Simulation summary

Compound & Symmetry & Functional & Density of states N(E) averaged over approximately E$_F$ ± 0.4 eV [states/eV per atom] \\
\hline
Ta5WSi8 & Amm2 & r²SCAN & 0.374 \\
Pb$_3$TaTi$_2$O$_9$ & P-3m1 & SCAN & 0.260 \\